Pt4 Sc1 Si3 Sr2 (#115) by r2SCAN -> magnitude of e²qQ/h at the Sc site 16.4 MHz, highest nuclear quadrupole resonance frequency of scandium 3.51 MHz
L12 Pt3Ga by r2SCAN -> G-modulus 87.4 GPa, modulus of elasticity in tension 234 GPa, Poisson coefficient 0.34, ρ_calc 18.2 g/cm3, bulk modulus (K) 241 GPa, AU 0.16